| formula | space group | functional | remark | energy of mixing from GeSiO4 and SnSiO4 in the Pc structure [meV/atom] |
|---|---|---|---|---|
| SnGeSi2O8 | P1 | SCAN | doubtful: it includes the strain energy of another functional's geometry | 5.007 |